| crystal | symmetry | system | method | remark | result |
|---|---|---|---|---|---|
| [ZrF7]³⁻(aq) | - | capped octahedral, singlet | B3LYP-D4/C-PCM with no outer waters | - | maximum harmonic vibrational wavenumber 493 cm⁻¹ |
| an isolated pair of neutral O and Te atoms | - | lowest electronic state found, relative to the separate atoms | scalar-relativistic CCSD(T) | not checked against measurements | E_int at R = 0.2 Å 7706.9 eV; E_int at R = 0.25 Å 4751.8 eV; E_int at R = 0.3 Å 3126.5 eV; E_int at R = 0.35 Å 2178.4 eV; E_int at R = 0.4 Å 1574.6 eV; E_int at R = 0.45 Å 1151.9 eV |
| HfCoAs | Pnma, no. 62 | geometry optimized at the r²SCAN level, axis convention b < a < c | r²SCAN with spin–orbit coupling + Boltzmann transport with a constant mean free path | the same calculation in r2SCAN missed its lab check; its Fermi surface is small, so slight doping could change this greatly | low-field Hall coefficient R0 for H ∥ a at T = 295 K -272 ×10⁻¹⁰ m³/C; initial slope dρ_H/dB of the ordinary Hall resistivity for B ∥ b at 295 K (negative if electron-like) -5.25 ×10⁻¹⁰ m³/C; RH (ordinary, B → 0, B ∥ c, T = 295 K, negative if electron-like) 192 ×10⁻¹⁰ m³/C; ordinary ⟨RH⟩ (295 K, B → 0, orientation average) -28.2 ×10⁻¹⁰ m³/C |
| (2×2)-O_hcp/Ru(0001) at θ_O = 0.25 | - | surface Ru atom (bonded to 9 Ru, and to N of the adsorbate; 1.2 Å below the adsorbate-free surface's top heavy atom) beside intact adsorbed N2, coverage 0.99 × 10¹⁴ cm⁻² | r²SCAN on r²SCAN+rVV10 geometries | - | net Bader charge of the ruthenium atom in the ground state 0.14 e; Bader charge of Ru with the core hole (hole charge included) -0.15 e |
| reaction 3 Ni(CH2CHCH2)Cp(g) + 1/2 [AlCl3]2(g) + 9/10 H2(g) → Ni3Al(s) + 24/5 CpH(g) + 3 HCl(g) | - | - | r²SCAN+rVV10//rev-vdW-DF2 | this method missed its lab check, putting depositions too far uphill | reaction energy without zero-point or thermal corrections 1.90 eV; Gibbs free energy of reaction at 200 °C and 1 bar partial pressure of each gas -0.56 eV; Gibbs free energy of reaction at 300 °C and 1 bar partial pressure of each gas -1.03 eV; Gibbs free energy of reaction at 400 °C and 1 bar partial pressure of each gas -1.48 eV |
| gaseous BH(NH2)2 | - | name: diaminoborane | ωB97M-V without VV10//ωB97X-D3(BJ) | not checked against measurements | rotationally averaged electronic polarisability in the static limit 5.24 Å³ |
| gaseous VI3 | - | name: vanadium triiodide | r²SCAN-D4//ωB97X-D3(BJ) | not checked against measurements | VIE 7.99 eV; adiabatic IE 8.05 eV; adiabatic electron affinity (AEA) 3.09 eV |
| IrFCl2 + F⁻ channel of DEA to gaseous IrF2Cl2 | - | - | CCSD(T)//ωB97X-D3(BJ) | not checked against measurements | thermochemical threshold Eth(0 K) -0.06 eV |
| N-Si2Ga dangling bond near the polar Al0.25Ga0.75N/Si3N4 interfaces | - | 1.1 Å into the amorphous Si3N4 from interface 1, the metal face, (0001), of Al0.25Ga0.75N against Si3N4, total charge 0, reaction: N• + H2 → N-H + H | HSE06 + transition-state theory with a kT/h prefactor | one path at one site in one model; the released atom ends up bonded, not free; not checked against measurements | log10 of the ZPE-corrected forward rate constant in s⁻¹ at 125 °C 11.0; log10 of the ZPE-corrected forward rate constant in s⁻¹ at 400 °C 12.0; decadic logarithm of the ZPVE-corrected rate constant of the reverse reaction in s⁻¹ at 125 °C -12.5; decadic logarithm of the ZPVE-corrected rate constant of the reverse reaction in s⁻¹ at 400 °C -1.9 |
| wurtzite GaN | P63mc | Li on Ga's site, in its lowest form at each charge | hybrid DFT (HSE06) | not checked against measurements | lowest principal value of the defect elastic dipole, q = -2, Fermi energy at the valence-band maximum (expansion positive) 0.9 eV; elastic dipole P_mid (intermediate eigenvalue, positive for outward expansion of the crystal), charge -2, EF = VBM 0.9 eV; P1 in the -2 charge state for EF = Ev (elastic dipole principal values ordered P1 ≥ P2 ≥ P3, positive for dilatation of the crystal) 4.4 eV |
| gas-phase reaction AlI3 → AlI2 + I | - | - | CCSD(T)//PBE0-D3(BJ) | not checked against measurements | ΔH_rxn at 298 K 323.6 kJ mol⁻¹ |
| CCHO(ads) on Ir(111) | - | - | r²SCAN+rVV10//rev-vdW-DF2 | the same calculation in rev-vdW-DF2 missed its lab check | E_f [CH4(g)/H2O(g)/H2(g) reference] 2.90 eV |
| diamond cubic Si | Fd-3m | B on Si's site next to interstitial Fe, charge +1, spin 2, about Cs symmetry, nucleus: Si with 1 B at 2.17 Å, 3 Si at 2.37 to 2.47 Å and 1 Fe at 2.54 Å, 2.54 Å from the atom with the most spin, mean of 2 alike | hybrid DFT (HSE06) | - | Voronoi atomic spin population ρ 0.044 electrons; Ns↑ − Ns↓ in the atom's PAW sphere 0.002 electrons; atomic p spin population ρp (PAW sphere) 0.018 electrons; Nd↑ − Nd↓ in the atom's PAW sphere 0.002 electrons |
| MgO | - | bromine atom occupying an oxygen lattice site, +1 charge state, 1 × 10²⁰ defects per cm³, excluding phonon scattering by free carriers | HSE06 (partly with r²SCAN force constants) + T-matrix and Boltzmann transport | the same calculation in r2SCAN missed its lab check on dopants that give free carriers | mean phonon-defect scattering rate at 2 THz (mass perturbation only) 0.76 ns⁻¹; mean phonon-defect scattering rate at 3 THz (mass perturbation only) 5.5 ns⁻¹; mean phonon-defect scattering rate at 4 THz (mass perturbation only) 33 ns⁻¹; mean phonon-defect scattering rate at 6 THz (mass perturbation only) 170 ns⁻¹; mean phonon-defect scattering rate at 8 THz (mass perturbation only) 30 ns⁻¹; mean phonon-defect scattering rate at 12 THz (mass perturbation only) 19 ns⁻¹ |
| corundum (Al2O3) | - | phosphorus atom occupying an oxygen lattice site, spin state with total moment 1 μB for defect charge +4 and 0 μB for defect charge +3 | DFT (r2SCAN) | it has rearranged away from the named sites; an unsure charge correction; such barriers missed their lab check, and real ones can be far lower | Marcus-theory energy barrier to electron capture, initial charge +4 1.55 eV; ΔEb for hole capture, q = +3 (classical, from potential energy curves along the configuration coordinate) 0.08 eV; activation barrier for capture of a hole at charge +3, Marcus model 0.05 eV |
| amorphous Ga2O3 | - | Ga atom (neighbours O at 1.86, 1.92, 1.93 and 2.07 Å; H at 1.62 Å; nearest metal Ga at 2.95 Å; 1.62 Å from the defect) at an O vacancy holding one H (charge +1; as H on metal; the missing O was bonded to 3 Ga; nearest metals Ga at 1.7 Å, Ga at 2.0 Å, Ga at 2.0 Å, Ga at 2.9 Å and Ga at 3.1 Å) | HSE06 on r²SCAN geometries | such values missed their lab check; a learned potential made the glass | ⁷¹Ga quadrupolar coupling constant C_Q -13.6 MHz; EFG tensor asymmetry 0.45 |
| the transition state of the gas-phase reaction Si(CH3)3(NHSi(CH3)3) + SiF(OSiH3)3 → SiF(CH3)3 + Si(CH3)3(NHSi(OSiH3)3) | - | singlet path; second reactant: a molecular model of a fluoride; surface modeled: silica | ωB97X-D3(BJ) | - | length of the forming Si–N bond 1.79 Å; MBO of the forming Si–N bond 0.91 |
| threefold-coordinated Ge atom with one dangling bond and three Ge neighbours, near the interface between GeO2 and Ge(111) | - | distance from interface 1 into the Ge: 1.0 Å | hybrid DFT (HSE06) | one site in one model | net spin magnetic moment in charge state +1 0.00 μ_B; nearest-neighbour distance of the Ge atom (Ge–Ge), q = +1 2.4 Å; IAO-based partial atomic charge on Ge at total charge +1 0.28 e |
| interstitial H in a-InGaZnO4 at a reduced density of 4.75 g/cm³ | - | hydroxyl O bridging two Zn at 2.05 and 2.10 Å and one In at 2.10 Å, 1.48 Å between H and the next-closest O, defect in the +1 state | DFT (r2SCAN) | a learned potential made the glass; this method's wavenumbers just missed their lab check | O-H stretching mode frequency (harmonic) 2287 cm⁻¹; O–H distance 1.042 Å; net charge on H by Bader partitioning 0.63 e |
| one F atom on free-standing monolayer 1H-MoS2 with O in place of one S of the upper face | - | - | HSE06-D3(BJ) on r²SCAN+rVV10 geometries | r2SCAN+rVV10 missed the one such barrier measured; partly strain, at r2SCAN+rVV10's lattice constant | saddle-point energy for passage through the sheet relative to the isolated atom 2.15 eV; energy relative to ½ F2 (at the transition state for passing through) 2.91 eV |
| clean TiN(100) | - | reaction MoO2Cl2 → MoO2Cl* + Cl* at a full inhibitor layer of 1,2,4-triazole (bound by triazole → C2H2N3* + ½ H2; 5.6 per nm²), 1.78 nm² of surface per supercell | optB88-vdW//r²SCAN+rVV10 | not checked against measurements | transition-state energy relative to the separated reactants 0.92 eV; surface reaction barrier starting from the adsorbed state 1.91 eV; shift of the transition-state energy by the inhibitor, inhibited less uninhibited surface, each at its best site 4.40 eV; reaction energy from the separated reactants to the adsorbed products -0.42 eV |
| amorphous HfO2 with 6.7 OH per nm² | - | reaction O-H* + Hf(NMe2)4 → O-Hf(NMe2)3* + HNMe2 (Hf(NMe2)4 = tetrakis(dimethylamido)hafnium) at a full inhibitor layer of trimethoxy(propyl)silane (bound by Si(nPr)(OMe)3 + H* → SiC5H13O2* + CH4O; 2.5 per nm²), less one molecule per cell,, 1.19 nm² cell, gas at 10 Pa | transition-state theory on optB88-vdW//r²SCAN+rVV10 | not checked against measurements; from a constrained structure, not a true saddle; one patch of a glass that a learned potential made; the top may be a constrained point on the way into the layer; with estimated vibrations | log10 of the net rate per site in s⁻¹ at 150 °C, for this reaction in the absence of competing ones -3.6; log10 of the net rate per site in s⁻¹ at 250 °C, for this reaction in the absence of competing ones -4.4; log10 of the net rate per site in s⁻¹ at 350 °C, for this reaction in the absence of competing ones -4.9 |
| O-vacancy defect near the interface between SiO2 and GaN(1-100) | - | distance to interface 2 = 5.4 Å, in a-SiO2, Si coordination number 2 | HISS | one site in one model; shallow levels aren't counted | stable defect charge at EF − EV = 0, with EV that of GaN 2 e; lowest-energy charge state with the Fermi level at the GaN CBM 0.00 e |
| amorphous AlN | - | reaction Al-N + HCl → Al-Cl + H-N of one molecule with one Al-N bond, at one 1.89 Å bond picked as typical, with the attacked Al bonded to 4 N, and the leaving N to 4 Al at angles of 100°, 121° and 122° to the bond | r²SCAN+rVV10 | a learned potential made the glass | calculated zone-centre energy gap of the cell prior to the molecule's arrival 2.61 eV |